According to r2SCAN, a Zn atom (bonded to 4 O; 3.35 Å from the defect) at an O vacancy with one H 5.5 Å away (charge +1; as H on metal; the missing O was bonded to 1 In and 2 Ga; the metals nearest to the vacant site are Ga at 1.8 Å, Ga at 2.1 Å, In at 2.3 Å, Ga at 2.8 Å and Ga at 3.3 Å) in amorphous oxide with a metal composition of In:Ga:Zn = 2:3:1 (remark: such values missed their lab check; a learned potential made the glass) has a C_Q(⁶⁷Zn) of -21.9 MHz and an asymmetry parameter η of the electric field gradient tensor of 0.89.
At the finite-field PBEsol level, those unreacted O-H bonds that were held in place (2 per cell) around the step O-H* + Hf(NEtMe)4 → O-Hf(NEtMe)3* + HNEtMe on 2×1-reconstructed (100) face of silicon with each row consisting of identically oriented OH–Si–Si–H dimers (supercell cross-section 1.2 nm²) (remark: not checked against measurements; the product may have lower forms; each bond is taken as a local mode) shows an integrated molar absorption coefficient summed over their IR stretching bands (after the step, field normal to the surface) of 12 km/mol.
At the RPBE on rescaled rev-vdW-DF2 geometries level, Nb in place of one Si atom 5.3 Å below the Si-terminated ZrSi2(021) surface (axes c < a < b, Nb relaxes off the site) (remark: the same calculation in rev-vdW-DF2 missed its lab check on pure metals) shows a substitution energy of Nb for Si relative to bulk Nb and bulk Si of 2.41 eV.
At the ωB97X-D3(BJ) level, gaseous NbCl4(OSiMe3) (name: tetrachloro(trimethylsiloxo)niobium) shows a zero point energy (ZPE) of 3.314 eV.
According to PBEsol, the band of the antisymmetric Hf-O stretch of O bonded to three Hf and Mo (one mode per cell) at the reacting site after the step MoCl5 → MoCl4* + Cl* on bare m-HfO₂(1̄11) (supercell cross-section 1.3 nm²) (remark: such values missed their lab check in r2SCAN+rVV10; the product may have lower forms; less sure, as it couples to atoms that were held) has a ν̃_harm of 573 cm^-1.
At the r2SCAN level, the vacancy-H pair (V(As)–Hᵢ) in B3 aluminium arsenide (charge +2, C3v symmetry, local vibrational mode: the 3rd highest of 3, mostly of atoms other than the defect's H, in a phonon gap) (remark: its lab check passed, but had no case like this) shows a ν_harm of 275 cm^-1, a harmonic vibrational frequency (64-site supercell, single k-point) of 275 cm^-1 and an ω_harm (defect H → D) of 272 cm^-1.
At the ωB97M-V/SMD//B3LYP-D4 level, the aqueous cleavage of the Si-O bond of SiF3-OSiH3 (a cluster model of SiO2) by acid hydrolysis with H3O⁺ (6 further explicit waters, etchant at 1 mol/L, associative path) (remark: this method missed its lab check; probably too high, as the hydronium must stay beside the bond) shows a ΔG_RC relative to isolated reactants (T = 25 °C) of 27.9 kJ mol⁻¹, a relative Gibbs energy of TS1 (Si-O formation, 25 °C, separated reactants taken as zero) of 36.5 kJ mol⁻¹, a free-energy difference at 25 °C (first intermediate, an adduct, minus separated reactants) of 25.5 kJ mol⁻¹, a Gibbs free energy change from the separated reactants to the second intermediate, an adduct, at 25 °C of 22.6 kJ mol⁻¹, a ΔG(separated reactants → H-transfer TS3) at 25 °C of 39.1 kJ mol⁻¹ and a free energy of adduct intermediate IM3 with respect to the isolated reactants at 25 °C of 39.1 kJ mol⁻¹.
According to harmonic transition-state theory on RPBE//rev-vdW-DF2, the reaction CH₄* → CH₃* + H* on Al/Rh-terminated RhAl(110) precovered with 7.9 CH₃ per nm² (cell cross-section 1.01 nm^2) has a log₁₀ of the forward rate constant k_f (s⁻¹) at 200 °C of -17.7, a log₁₀ of the forward rate constant k_f (s⁻¹) at 300 °C of -12.9, a log₁₀ of the forward rate constant k_f (s⁻¹) at 400 °C of -9.6, a log10 of the reverse rate constant in s⁻¹ at 300 °C, per site at unit coverages of 11.3 and a common logarithm of the reaction probability per surface collision from the gas phase at 300 °C, layer blocking not included of -25.9.
According to r²SCAN+rVV10, the reaction O-H* + Ti(NMe2)4 → O-Ti(NMe2)3* + HNMe2 (first ligand exchange) on AlN(10-10), with one OH on each top Al and one H on each top N (0.93 nm² cell) (remark: other bonds change too) has a zero-point correction to ΔE_rxn, from the separated reactants to the separated products of 0.02 eV.
At the LDA level, the GaSe-type In₂SSe bilayer (upper layer S-In-In-Se, lower layer Se-In-In-S, from the bottom) sliding from AbbA BccB to AbbA CaaC stacking (stacking written from the bottom layer up, anion sites capitalized) (remark: not checked against measurements) shows a 2D elastic stiffness constant C11 of the monolayer of 61.6 N/m and a 2D elastic stiffness constant C12 of the monolayer of 17.8 N/m.
According to r²SCAN on HSE06 geometries, Mo on Si's site in 4H-SiC (space group P63mc) (4H polytype, charge 0, spin 1, on the quasi-cubic site of Si, about C3v symmetry, nucleus: Si with 4 C at 1.87 to 1.90 Å, 3.04 Å from the atom with the most spin, mean of 3 alike) (remark: the isotropic part lacks core polarization) has an isotropic part of the ²⁹Si hyperfine tensor of -30.4 MHz and an anisotropic ²⁹Si hyperfine constant b (A∥ = a + 2b) of -1.49 MHz.
According to HSE06 on r²SCAN geometries, an O atom (bonded to 4 In; 2.75 Å from the defect) at an O vacancy holding one H (charge -1; as H on metal; the missing O was bonded to 4 In; nearest metals In at 1.7 Å, In at 2.4 Å, In at 2.5 Å, In at 2.5 Å and Zn at 2.8 Å) in In-Zn-O in the amorphous phase (In:Zn at. ratio 2:1) (remark: such values missed their lab check; a learned potential made the glass; it may ionize in a larger cell; metals trap two of the electrons, and in HSE06 such forms are almost never as stable as charge +1; includes a lasting rearrangement of the glass) has a ¹⁷O quadrupolar coupling constant C_Q of 2.70 MHz.
At the ωB97X-D3(BJ) level, the gas-phase protolysis YCp3 + CH3OH → Y(CH3O)Cp2 + CpH shows a change in entropy from reactants to products at 298 K and 1 bar of 60.3 J/(mol K) and a zero-point energy correction to the reaction enthalpy of -6.6 kJ mol⁻¹.
At the rev-vdW-DF2//r²SCAN+rVV10 level, the etch step HCl(g) → Cl (on 1 Ga) + H (on 1 O) (HCl splitting its H-Cl bond, starting over Ga and O) on fluorinated β-Ga2O3(010), with 2.9 terminal F and 8.7 bridging F per nm² (1.37 nm² cell) (remark: not checked against measurements; the surface is metastable, as it has a lower form) shows an energy barrier from the adsorbed reactants to the transition state of 0.47 eV, an E_TS (relative to separated reactants) of -0.14 eV and a back-reaction barrier of 0.41 eV.
At the r²SCAN+rVV10 level, the reaction La-O + CH3OH → La-OCH3 + H-O of one molecule with one La-O bond in amorphous LaAlO3 (at one 2.68 Å bond picked as typical, with the attacked La bonded to 6 O, and the leaving O to 1 Al and 3 La at angles of 92°, 100° and 141° to the bond) (remark: a learned potential made the glass; other bonds change too) shows a ZPVE contribution to the reactant-complex energy (w.r.t. the infinitely separated molecule and glass) of 0.16 eV.
At the rev-vdW-DF2 level, WF₆* + H* ⟶ WF₅* + HF* over the Si-terminated tetragonal-phase WSi₂(112) slab precovered with 7.2 H atoms per nm² (cell cross-section 1.24 nm^2) (remark: this method missed its lab check on clean surfaces' barriers; the layer rearranges into a higher form than its reference, and a lower one may exist; only an estimate, as no saddle converged; the clean surface's value is doubtful; it binds differently on the clean surface) shows a ΔE_a,app (covered − clean), with gas-phase reference states of 1.59 eV.
At the HSE06 level, a near-interfacial V_O center in the SiO₂ (amorphous)/β-Ga₂O₃(2̄01) stack (1.0 Å into the β-Ga2O3 from interface 1, at a site bonded to 3 Ga + 1 Si, Fermi level at the VBM of β-Ga2O3, against O2 molecules) (remark: one site in one model; not checked against measurements) shows a defect formation energy in charge state +1 of 2.56 eV and a defect formation energy in charge state 0 of 5.98 eV.
At the HSE06 on r²SCAN+rVV10 geometries level, Al/Ta-codoped Hf₀.₅Zr₀.₅O₂ in the antipolar Pbca phase, 6.25 cation% Al and 6.25 cation% Ta (epitaxially strained to the (001) plane of the polar phase at 0% biaxial strain, in its own lowest-energy orientation, single Hf₁₄Zr₁₄Al₂Ta₂O₆₄ SQS) (remark: not checked against measurements) shows an energy of the highest filled state with respect to the polar Pca2_1 film's, with the anions as the alignment reference of -0.05 eV and an anion-aligned conduction band edge, with the polar Pca21 film's conduction band edge as zero of -0.14 eV.
According to ωB97M-V//ωB97X-D3(BJ), the reactant complex of the gas-phase ligand exchange PtF6 + TiCl4 → PtClF5 + TiCl3F (triplet) (remark: not checked against measurements; strong spin-orbit coupling is left out) has an enthalpy at 298 K with respect to the infinitely separated reactants of -166.5 kJ mol⁻¹.
At the optB88-vdW//rev-vdW-DF2 level, H loss from adsorbed NH₃ to give NH₂* and H* on Ir(211) after preadsorption of 1.6 C5H5 per nm² (cell cross-section 1.82 nm^2) (remark: the same calculation in rev-vdW-DF2 missed its lab check on clean surfaces' barriers) shows an activation energy from the adsorbed reactant of 0.98 eV and an E_TS − E(separately adsorbed products) of 1.63 eV.
At the r2SCAN level, an O atom (bonded to 3 Ga; 3.42 Å from the defect) at interstitial H (charge -1; as a hydroxyl; nearest metals In at 2.5 Å, Ga at 2.6 Å, Ga at 2.6 Å, In at 3.0 Å and Ga at 3.2 Å) in amorphous In-Ga oxide (In:Ga = 1:5) (remark: such values missed their lab check; a learned potential made the glass; metals trap two of the electrons, and in HSE06 such forms are almost never as stable as charge +1) shows a ¹⁷O quadrupolar coupling constant C_Q of 5.50 MHz and an asymmetry parameter η of the electric field gradient tensor of 0.54.
At the ωB97M-V/SMD//B3LYP-D4 with 12 explicit outer waters level, the dissociation step [Mg(C₆H₅O₂)(H₂O)₄]⁺ = [Mg(C₆H₄O₂)(H₂O)₄] + H⁺ (aqueous) (ligand, in any protonation state: catecholate) (remark: this method missed its lab check; the method's mean absolute error on like measurements is 1.6 log units) shows a pK_a at 25 °C of 7.1 and a standard Gibbs free energy change for the reaction at 25 °C of 40.6 kJ mol⁻¹.
At the DD-r²SCAN level, the F-H pair (Fᵢ–Hᵢ) in wurtzite gallium mononitride (space group P6₃mc) (spin magnetic moments of 1 and 0 μB in charge states +1 and 0, respectively, metastable in charge state 0) (remark: the same atoms are lower as another defect) shows a donor level (+1/0) above E_v of 0.59 eV and a donor level (+1/0) below E_c of 3.10 eV.
At the BEEF-vdW on rescaled rev-vdW-DF2 geometries level, Pt substituting for one Al atom in the outermost atomic layer of Al-terminated NiAl(100) (remark: the same calculation in rev-vdW-DF2 missed its lab check on pure metals; the clean slab may be magnetic) shows a substitution energy of Pt for Al relative to bulk Pt and bulk Al of -0.88 eV.